monoclinic As$_2$Se$_3$ (C2/m, monoclinic), Cd-on-As substitution (Cd$_{As}$), Wyckoff position 4i, 6-fold coordinated by Se, average bond length 2.68 Å; DFT-HSE06; nearest-neighbour Cd–Se distance, charge state -1: 2.74 Å; Δr(Cd) from the lattice site, q = -1: 0.09 Å